Calculated properties

| Formula | Method | Result |
|---|---|---|
| trigonal MgCl2(0001) on top of rhombohedral AgScO2(01-12) | r2SCAN+rVV10 with HSE06 band edges | valence offset (film less substrate) -3.26 eV; conduction offset (film less substrate) 0.223 eV |
| orthorhombic PbZrO3(001) on top of tetragonal Ba2OTe(001) | r2SCAN+rVV10 with HSE06 band edges | valence offset (film less substrate) -1.29 eV; conduction offset (film less substrate) -0.171 eV |
| rhombohedral La4Ti3O12(01-12) on top of InSe(0001) (P63/mmc) | r2SCAN+rVV10 with HSE06 band edges | valence offset (film less substrate) 0.118 eV; conduction offset (film less substrate) 3.49 eV |
| hexagonal LiO(0001) on top of monoclinic V2Se9(110) | r2SCAN+rVV10 with HSE06 band edges | valence offset (film less substrate) -0.582 eV; conduction offset (film less substrate) 2.25 eV |
| columbite MgNb2O6(100) on top of orthorhombic Ta3N5(001), lattice match 2 | r2SCAN+rVV10 with HSE06 band edges | valence offset (film less substrate) -2.84 eV; conduction offset (film less substrate) 0.106 eV |
| P63/mmc GaS(0001) on F-43m GaSb(110) | r2SCAN+rVV10 with HSE06 band edges | valence offset (film less substrate) -1.48 eV; conduction offset (film less substrate) 0.187 eV |
| cubic ScF3(100) on top of tetragonal Pb2ZrTiO6(110) [perovskite (100)] | r2SCAN+rVV10 with HSE06 band edges | valence offset (film less substrate) -3.35 eV |
| P63/mmc BN(0001) on P3121 Te(10-10) | r2SCAN+rVV10 with HSE06 band edges | valence offset (film less substrate) -1.97 eV; conduction offset (film less substrate) 3.14 eV |
| cubic CaS(100) on top of perovskite CaSnO3(010) | r2SCAN+rVV10 with HSE06 band edges | valence offset (film less substrate) 1.68 eV; conduction offset (film less substrate) 0.868 eV |
| trigonal Li2ZrF6(10-11) on top of orthorhombic BiVO4(001) | r2SCAN+rVV10 with HSE06 band edges | valence offset (film less substrate) -2.80 eV; conduction offset (film less substrate) 2.64 eV |
| Pnma SrSnO3(001) on Pna21 BiInO3(100) | r2SCAN+rVV10 with HSE06 band edges | valence offset (film less substrate) -0.921 eV; conduction offset (film less substrate) -1.19 eV |
| cubic CaTe(100) on top of cubic PbTe(100) | r2SCAN+rVV10 with HSE06 band edges | valence offset (film less substrate) -0.315 eV; conduction offset (film less substrate) 1.32 eV |
| Fm-3m SrCl2(110) on P63/mmc LaSeF(10-10), fit 2 | r2SCAN+rVV10 with HSE06 band edges | valence offset (film less substrate) -2.05 eV; conduction offset (film less substrate) 2.15 eV |
| cubic NaCl(100) on top of hexagonal BaAgSb(11-20) | r2SCAN+rVV10 with HSE06 band edges | valence offset (film less substrate) -4.93 eV; conduction offset (film less substrate) 1.40 eV |
| SiO2(001) (P41212) on top of cubic Y2Ti2O7(100) | r2SCAN+rVV10 with HSE06 band edges | valence offset (film less substrate) 0.678 eV; conduction offset (film less substrate) 3.73 eV |
| orthorhombic Ba2ZnSb2(110) on top of tetragonal MgF2(110) | r2SCAN+rVV10 with HSE06 band edges | valence offset (film less substrate) 7.80 eV; conduction offset (film less substrate) -1.22 eV |